crystal; symmetry; functional; volume [Å³ per atom]
CoYEr₂; Pnma; DFT-PBE; 25.1